First-principles data

According to HSE06 ΔSCF, a Si atom (bonded to 3 O at 1.64 to 1.65 Å and 1 Si at 2.36 Å; 1.3 Å from the defect's centre; 1.0 Å into the amorphous SiO2 from the interface) at a regular Si-Si bond with added F (charge -1; 0.3 Å into the amorphous SiO2 from the interface) in a stack of Si(001) with an overlayer of SiO₂ (remark: atoms' shifts narrowly missed their lab check; one small model of the interface; the passivant doesn't stay bonded at the defect; the frozen core made Si's shifts 12% too large in test molecules; includes this model's interface dipole) has a binding-energy shift of the Si 2p photoemission line from its mean position in the defect-free Si interior of 2.33 eV.

According to r2SCAN ΔSCF on HSE06 geometries, a Si atom (bonded to 1 F at 1.67 Å and 2 O at 1.70 to 1.86 Å; bonded to the added F; 1.8 Å into the amorphous SiO2 from the interface) at an O vacancy with added 2 F (charge -2; 0.2 Å into the amorphous SiO2 from the interface) in a stack of m-HfO₂(001) on a-SiO₂ (remark: atoms' shifts narrowly missed their lab check; one small model of the interface; atoms move off their sites; the frozen core made Si's shifts 12% too large in test molecules) has a Si 2p binding energy shift relative to the average inside the defect-free amorphous SiO₂ of -3.57 eV.

At the PBEsol ΔSCF on r2SCAN geometries level, the Cl(C)-Ga(Si) complex in 4H-silicon carbide (P6₃mc, hexagonal) (4H polytype, charge 0, on the Si site with 4 C at 1.89 to 1.90 Å and the C site with 4 Si at 1.88 to 1.90 Å, atom: Si with 3 C at 1.85 Å and 3 Si at 2.48 to 2.50 Å, 2.6 Å from the defect) (remark: such values missed their lab check; the frozen core may make Si's shifts 10 to 20% too large) shows a ΔEB(Si 2p) relative to the same site in the perfect lattice of -0.95 eV and a Si 2p core-level binding energy shift relative to the average over Si sites in the perfect crystal of -0.97 eV.

According to PBEsol ΔSCF on HSE06 geometries, a Si atom (bonded to 2 O at 1.65 to 1.68 Å, 1 C at 1.88 Å and 1 Si at 2.37 Å; 1.5 Å from the defect's centre; 0.7 Å into the amorphous SiO2 from the interface) at an O vacancy (charge -2; 2.0 Å into the amorphous SiO2 from the interface) in a stack of SiO₂/4H-SiC(112̄0) interface (remark: atoms' shifts narrowly missed their lab check; one small model of the interface; its carriers may lie in a trap of the stack's own; the defect has rebonded away from its first site; the frozen core made Si's shifts 12% too large in test molecules) has a Si 2p chemical shift relative to the same atom in the absence of the defect of -1.60 eV, an initial-state part of the defect-induced Si 2p BE shift (same atom, with vs. without the defect) of -1.22 eV and a contribution of final-state screening to the silicon 2p XPS shift compared with the same atom without the defect of -0.38 eV.